| formula | symmetry | method | alloy formation enthalpy from the Amm2 parent compounds Y2OsNiGe4 and Y2OsNiSi4 [meV/atom] |
|---|---|---|---|
| Y2OsNiSi3Ge | Pm | PET-OMat-S (machine-learned potential) | -27.96 |